Simulation summary

Q: What does HSE06 give for V_O defect in amorphous InGaZnO₄ generated with a cooling rate of 270 K/ps (model 8 (168 atoms/cell)) (remark: a learned potential made the glass; not checked against measurements; corrected for the glass's own relaxation)?
A: The long-range Em from the lowest-energy site in the +2 charge state is 1.27 eV.